When the gas-phase dissociation NHiPr → iPr + NH (parent molecule: isopropylaminyl radical) is calculated with CCSD(T)//ωB97X-D3(BJ) (remark: not checked against measurements), the bond dissociation energy D_0 is 3.28 eV. When the gas-phase dissociation Al(nPr)Cl2 → Al(nPr)Cl + Cl is calculated with ωB97M-V//ωB97X-D3(BJ) (remark: not checked against measurements), the bond dissociation energy D_0 is 5.16 eV. When the gas-phase dissociation Si(NMe2)3 → Si(NMe2)2 + NMe2 is calculated with B2GP-PLYP-D3(BJ)//ωB97X-D3(BJ) (remark: not checked against measurements), the bond dissociation energy D_0 is 2.03 eV. When the gas-phase dissociation Ni(OMe) → Ni + OCH3 is calculated with CCSD(T)//ωB97X-D3(BJ) (remark: not checked against measurements; spin-contaminated), the bond dissociation energy D_0 is 2.88 eV.